According to LAK ΔSCF on r2SCAN geometries, a Zn atom (neighbours O at 1.94, 1.98 and 2.00 Å; H at 1.64 Å; nearest metal Zn at 2.74 Å; 1.64 Å from the defect) at an O vacancy holding one H (charge -1; as H on metal; the missing O was bonded to 2 In and 2 Zn; nearest metals Zn at 1.9 Å, In at 1.9 Å, Zn at 2.1 Å, In at 2.4 Å and Zn at 2.7 Å) in amorphous oxide of In and Zn in the atomic ratio 1:3 (remark: not checked against measurements; a learned potential made the glass; it may ionize in a larger cell; metals trap two of the electrons, and in HSE06 such forms are almost never as stable as charge +1; without the cell's charged background, about 0.2 eV higher per unit of positive charge) has a core-level Zn 2p binding-energy shift (relative to its element's mean in the defect-free film) of -0.26 eV.
At the HSE06 ΔSCF level, a Zn atom (bonded to 4 O at 1.91 to 2.15 Å; 2.1 Å from the defect's centre; 0.1 Å into the amorphous Al2O3 from the interface) at an O vacancy (charge +2; 1.0 Å into the amorphous InGaZn4O7 from the interface) in a stack of amorphous Al2O3 on amorphous InGaZn4O7 (remark: atoms' shifts narrowly missed their lab check; one small model of the interface; includes a wider rearrangement of the stack; includes this model's interface dipole) shows a core-level Zn 2p binding-energy shift (relative to the mean line inside the amorphous InGaZn4O7 without the defect) of 1.32 eV.
At the HSE06 ΔSCF on r2SCAN geometries level, the metal atom (of those within 4 Å) whose 1s level changes most at interstitial H (charge +1) in amorphous mixed oxide of indium, gallium and zinc in the atomic proportions 2:1:1 (remark: not checked against measurements; a learned potential made the glass; without the cell's charged background, about 0.2 eV higher per unit of positive charge; some sites aren't minima in HSE06; some sites include a lasting rearrangement of the glass) shows a core-level Zn 2p binding-energy shift (relative to its element's mean in the defect-free film, mean over 7 sites where that is Zn) of 0.25 eV, a core-level Zn 2p binding-energy shift (relative to its element's mean in the defect-free film, lowest of 7 sites where that is Zn) of -0.04 eV and a core-level Zn 2p binding-energy shift (relative to its element's mean in the defect-free film, highest of 7 sites where that is Zn) of 0.72 eV.
At the LAK ΔSCF on r2SCAN geometries level, a Zn atom (neighbours O at 1.96, 2.00 and 2.04 Å; H at 1.59 Å; nearest metal Zn at 2.72 Å; 1.59 Å from the defect) at an O vacancy with one H 3.5 Å away (charge -1; as H on metal; the missing O was bonded to 1 In and 3 Zn; the metals nearest to the vacant site are In at 1.6 Å, Zn at 1.9 Å, Zn at 2.6 Å, Zn at 2.6 Å and Zn at 3.0 Å) in amorphous oxide of In and Zn in the atomic ratio 1:5 (remark: not checked against measurements; a learned potential made the glass; metals trap two of the electrons, and in HSE06 such forms are almost never as stable as charge +1; includes a lasting rearrangement of the glass; without the cell's charged background, about 0.2 eV higher per unit of positive charge) shows a core-level Zn 2p binding-energy shift (relative to its element's mean in the defect-free film) of 0.06 eV.
At the r2SCAN ΔSCF level, a metal with a share of the trapped electrons at an O vacancy (charge 0) in amorphous mixed oxide of indium, gallium and zinc in the atomic proportions 5:1:6 (remark: not checked against measurements; a learned potential made the glass; some sites may ionize in a larger cell; some sites include a lasting rearrangement of the glass) shows a core-level Zn 2p binding-energy shift (relative to its element's mean in the defect-free film, lowest of 9 sites where that is Zn) of -0.26 eV, a core-level Zn 2p binding-energy shift (relative to its element's mean in the defect-free film, highest of 9 sites where that is Zn) of 0.53 eV and a scatter (1σ) of the core-level Zn 2p binding-energy shift (over 9 sites where that is Zn) of 0.27 eV.
At the r2SCAN ΔSCF level, a Zn atom (with a share of the trapped electrons; neighbours O at 1.98, 2.02 and 2.10 Å; nearest metal In at 2.72 Å; 4.08 Å from the defect) at interstitial H (charge -1; as a hydroxyl; nearest metals Zn at 2.5 Å, Zn at 2.6 Å, Zn at 2.7 Å, In at 2.9 Å and Zn at 3.2 Å) in amorphous oxide of In and Zn in the atomic ratio 1:1 (remark: not checked against measurements; a learned potential made the glass; it may ionize in a larger cell; metals trap two of the electrons, and in HSE06 such forms are almost never as stable as charge +1; without the cell's charged background, about 0.2 eV higher per unit of positive charge) shows a core-level Zn 2p binding-energy shift (relative to its element's mean in the defect-free film) of -0.19 eV.
At the HSE06 ΔSCF on r2SCAN geometries level, a Zn atom (with a share of the trapped electrons; neighbours O at 1.99, 2.03 and 2.07 Å; nearest metal Ga at 2.49 Å; 1.48 Å from the defect) at an O vacancy with one H 3.6 Å away (charge -1; as H on metal; the missing O was bonded to 3 In and 1 Ga; the metals nearest to the vacant site are Zn at 1.5 Å, Ga at 1.6 Å, In at 2.5 Å, Zn at 2.8 Å and Zn at 3.5 Å) in amorphous In-Ga-Zn oxide (In:Ga:Zn = 3:1:2) (remark: not checked against measurements; a learned potential made the glass; it may ionize in a larger cell; metals trap two of the electrons, and in HSE06 such forms are almost never as stable as charge +1; without the cell's charged background, about 0.2 eV higher per unit of positive charge) shows a core-level Zn 2p binding-energy shift (relative to its element's mean in the defect-free film) of -0.09 eV.
At the r2SCAN ΔSCF level, a Zn atom (neighbours O at 1.92, 1.92, 2.03 and 2.23 Å; nearest metal In at 3.08 Å; 2.61 Å from the defect) at an O vacancy (charge +2; the missing O was bonded to 1 In, 1 Ga and 2 Zn; nearest metals In at 2.2 Å, Zn at 2.3 Å, Ga at 2.5 Å, Zn at 2.6 Å and In at 3.6 Å) in amorphous mixed oxide of indium, gallium and zinc in the atomic proportions 3:2:1 (remark: not checked against measurements; a learned potential made the glass; includes a lasting rearrangement of the glass; without the cell's charged background, about 0.2 eV higher per unit of positive charge) shows a core-level Zn 2p binding-energy shift (relative to its element's mean in the defect-free film) of 0.60 eV.